Computed values

crystal  system  method  remark  log10 θeq of the intact molecule at 250 °C, neglecting reactions
amorphous HfO2 with 6.7×10¹⁴ OH/cm²  trimethylamine adsorbed, surface cell area 1.19 nm², p = 10 Pa  transition-state theory on ωB97M-V//r²SCAN+rVV10  not checked against measurements; one patch of a glass that a learned potential made  -1.5